When a Ga atom (bonded to 4 O; 3.08 Å from the defect) at an O vacancy holding one H (charge +1; as H on metal; the missing O was bonded to 2 Ga and 1 Zn; nearest metals Ga at 1.9 Å, Zn at 2.7 Å, Ga at 3.1 Å, Zn at 3.2 Å and Ga at 3.3 Å) in amorphous InGaZnO4 of low density (5.24 g/cm³) is calculated with DFT-r2SCAN (remark: not checked against measurements; a learned potential made the glass; without the cell's charged background, about 0.2 eV higher per unit of positive charge; with the core hole its sign may differ), the Ga 1s binding energy shift in the initial-state approximation, relative to the Ga mean in the pristine film is 0.61 eV and the Ga 1s BE shift (initial state only, same atom, defective minus pristine) is 0.39 eV.

When a Ga atom (bonded to 4 O; 3.28 Å from the defect) at interstitial H (charge +1; as a hydroxyl; nearest metals Ga at 2.4 Å, Ga at 2.5 Å, Ga at 2.7 Å, Ga at 3.1 Å and Ga at 3.3 Å) in amorphous-phase Ga₂O₃ is calculated with DFT-r2SCAN (remark: not checked against measurements; a learned potential made the glass; includes a lasting rearrangement of the glass; without the cell's charged background, about 0.2 eV higher per unit of positive charge; with the core hole its sign may differ), the Ga 1s binding energy shift in the initial-state approximation, relative to the Ga mean in the pristine film is 0.09 eV and the Ga 1s BE shift (initial state only, same atom, defective minus pristine) is -0.01 eV.

When a Ga atom (bonded to 4 O; 3.88 Å from the defect) at interstitial H (charge +1; as a hydroxyl; nearest metals Zn at 2.3 Å, Zn at 2.4 Å, Zn at 2.8 Å, In at 2.9 Å and Zn at 2.9 Å) in a-In–Ga–Zn–O with cation ratio In:Ga:Zn = 4:2:3 is calculated with DFT-r2SCAN (remark: not checked against measurements; a learned potential made the glass; without the cell's charged background, about 0.2 eV higher per unit of positive charge; with the core hole its sign may differ), the Ga 1s binding energy shift in the initial-state approximation, relative to the Ga mean in the pristine film is -0.18 eV and the Ga 1s BE shift (initial state only, same atom, defective minus pristine) is 0.16 eV.

When a Ga atom (bonded to 5 O; to 4 O without the defect; 3.98 Å from the defect) at interstitial H (charge -1; as H on metal; nearest metals Zn at 1.6 Å, In at 2.0 Å, In at 3.3 Å, Ga at 3.4 Å and In at 3.6 Å) in a-In–Ga–Zn–O with cation ratio In:Ga:Zn = 2:2:1 is calculated with DFT-r2SCAN (remark: not checked against measurements; a learned potential made the glass; usually not the lowest form at this charge; includes a lasting rearrangement of the glass; without the cell's charged background, about 0.2 eV higher per unit of positive charge; with the core hole its sign may differ), the Ga 1s binding energy shift in the initial-state approximation, relative to the Ga mean in the pristine film is 0.07 eV and the Ga 1s BE shift (initial state only, same atom, defective minus pristine) is -0.18 eV.

We ran DFT-r2SCAN on a Ga atom (bonded to 4 O; 3.14 Å from the defect) at an O vacancy holding two H (charge 0; as two H on metals; the missing O was bonded to 1 In, 1 Ga and 2 Zn; nearest metals Zn at 1.7 Å, Ga at 1.9 Å, Zn at 2.3 Å, In at 2.4 Å and Zn at 3.5 Å) in a-In–Ga–Zn–O with cation ratio In:Ga:Zn = 1:3:2 (remark: not checked against measurements; a learned potential made the glass; with the core hole its sign may differ) and found that its Ga 1s binding energy shift in the initial-state approximation, relative to the Ga mean in the pristine film is 0.02 eV and its Ga 1s BE shift (initial state only, same atom, defective minus pristine) is 0.04 eV.

When a Ga atom (with a share of the trapped electrons; neighbours O at 1.83, 1.90 and 1.91 Å; nearest metal In at 2.64 Å; 2.0 Å from the defect) at an O vacancy (charge 0; the missing O was bonded to 3 In and 1 Ga; nearest metals In at 1.3 Å, Ga at 2.0 Å, In at 2.4 Å, In at 2.5 Å and Zn at 3.1 Å) in amorphous In-Ga-Zn oxide (In:Ga:Zn = 1:2:1) is calculated with DFT-r2SCAN (remark: not checked against measurements; a learned potential made the glass; with the core hole its sign may differ), the Ga 1s binding energy shift in the initial-state approximation, relative to the Ga mean in the pristine film is 0.42 eV and the Ga 1s BE shift (initial state only, same atom, defective minus pristine) is 0.20 eV.